According to hybrid DFT (HSE06), HfTi2C2N (P3m1, trigonal) has a computed band gap of 0.00 eV. At the WC level, ZnIn4N4S (R3m, rhombohedral) shows a computed band gap of 0.00 eV. At the r²SCAN+SOC level, AgNCO (R-3) (at 4 GPa) shows a computed band gap of 3.32 eV. At the DFT (r2SCAN) level, LaAuGa6 (P4/mmm) (at 5 GPa) shows a computed band gap of 0.00 eV.